DFT results

We ran r2SCAN0 on rutile magnesium fluoride (P42/mnm, tetragonal) and found that its ε(0) is 5.0. When it is measured, the static permittivity is 5.5.